HSE03 run on Ta2Mn in I4/mmm, (001) surface, 19.3 Å film finished: calculated band gap = 0.0 eV